Computed values

formula & space group & theory & remark & highest phonon wavenumber at q = 0 (without LO–TO splitting) [cm⁻¹] \\
\hline
tetragonal AuAgIn & #107 & DFT (PBEsol) & without LO-TO splitting & 147 \\
monoclinic Pt2Pd8Bi & #12 & PET-OMAD-S (machine-learned potential) & without LO-TO splitting & 194 \\
monoclinic YHf5N6 & #12 & PET-OMat-S (machine-learned potential) & without LO-TO splitting & 528 \\
trigonal RhPt2Ga2 & #164 & DFT (PBEsol) & without LO-TO splitting & 233 \\
monoclinic InGa4As4Sb & #8 & DFT (PBEsol) & without LO-TO splitting & 256 \\
rhombohedral Ba4CaTe5 & #166 & PET-OMat-S (machine-learned potential) & without LO-TO splitting & 175 \\
MgZrSb & I4/mmm & DFT (PBEsol) & without LO-TO splitting & 245 \\
BaSr2Mg2In2 & R-3m & DFT (PBEsol) & without LO-TO splitting & 209 \\
monoclinic In5As3Sb2 & #12 & MACE-MPA-0 (machine-learned potential) & without LO-TO splitting & 140 \\
monoclinic Ca3Ni2Ga3 & #12 & DFT (PBEsol) & without LO-TO splitting & 291 \\
ScIn4N5 & Cm & PET-OMAD-S (machine-learned potential) & without LO-TO splitting & 591 \\
cubic BaAgSn & #198 & DFT (PBEsol) & without LO-TO splitting & 187 \\